| Crystal | Symmetry | System | Functional | Remark | Result | expt. |
|---|---|---|---|---|---|---|
| Hg3Zn3STe5 | P3m1 | - | SevenNet-l3i5+D3(BJ) (machine-learned potential) | - | bulk modulus 45 GPa | - |
| BaGe2MgO8Sr2 | P-3m1 | F_{O} defect (2-fold site), 1 out of 16 | r²SCAN+rVV10 | doubtful | theoretical widest gap near the Fermi level 1.914 eV; theoretical gap between filled and empty levels 0.798 eV | - |
| Sn2Ge3Si3 | P3m1 | In substituting for Sn (next to 1 Ge and 3 Si), 1 in 8 | DFT-PBEsol | - | lattice constant a 4.084 Å; lattice constant c 13.49 Å; mean distance from the doped site to its 4 nearest neighbours 2.536 Å; change in volume per atom -0.373 % | - |
| Cu3Sn | P63/mmc | (0001)-oriented surface, 4.3 Å slab | DFT-PBE | - | surface energy 0.89 J/m2 | - |
| Ni3Pd | - | (111)-oriented slab, thickness ~8 Å, Au replacing the outermost Ni atoms | DFT-r2SCAN | doubtful | net magnetic moment 0.33 μB/atom | - |
| AlGa2BNP3 | Pm | - | DFT-PBEsol | doubtful | elastic Debye temperature 579.5 K | - |
| CdI2 | R3m | sheet, 2 layers | r²SCAN+rVV10 | - | hole mass (harmonic mean over directions) 0.637 m_e | - |
| 2H-tungsten diselenide | - | neutral Va_{Se} defect, simulation box of 24 atoms | HSE06@PBE | - | theoretical widest gap near the Fermi level 1.064 eV; theoretical gap between filled and empty levels 1.064 eV | undoped WSe2 (P63/mmc): band gap = 1.22 eV (indirect) |
| Ag2Mg4Ga2Se7S | Pm | - | mBJ | - | mean electron effective mass 0.25 m_e | - |
| PbO (lead monoxide) | - | Al_{Pb} defect in a sheet, Al doping level: 25% | WC | doubtful | ionization energy 2.27 eV | - |
| TiSi (titanium monosilicide) | Cmmm | (100)-oriented surface, 3.6 Å slab | DFT-r2SCAN | - | density of states within about 0.2 eV of the Fermi level 0.942 states/eV per atom | - |
| MoP3TaW | P3m1 | - | WC | - | density of states within about 0.4 eV of the Fermi level 0.413 states/eV per atom | - |